formula & space group & theory & density [g/cc] \\
\hline
BeIn$_2$I$_6$ (beryllium indium iodide) & P1, triclinic & DFT (PBEsol) & 4.65 \\